First-principles data

| compound | system | theory | remark | binding energy E_b of the silicon 2p3/2 level with respect to the vacuum level of the surface without adsorbates (calibrated to one measured line) [eV] | Si 2p3/2 chemical shift referenced to the substrate's own Si 2p3/2 line [eV] |
|---|---|---|---|---|---|
| α-cristobalite SiO2(101) surface with 4.9 single silanol groups per nm² | Si atom (in C4H12NO3Si; bonded to N and 2 C, and to O of the surface) of the adsorbed product of the step O-SiMe2(NMe2)* + O3 → O-SiMe(NMe2)(CH2-OOOH)* (earlier: SiMe2(NMe2)2 binds at O-H and loses NMe2 as HNMe2), at a coverage of 0.61/nm² | PBEsol ΔSCF on r²SCAN+rVV10 geometries | its lab check passed, but had no case like this; the product may have lower forms | 107.11 | -1.29 |
| H–Si(100)(2×1) with one Si–H bond per dimer atom | surface Si atom (bonded to H and 2 Si, and to Co of the adsorbate; 0.3 Å above the adsorbate-free surface's top heavy atom) beside the adsorbed product of the step Si-H* + CoCp2 → Si-Co(C5H5)* + CpH, at a coverage of 0.85/nm² | HSE06 ΔSCF on r²SCAN+rVV10 geometries | its lab check passed, but had no case like this; the product may have lower forms | 104.17 | 0.26 |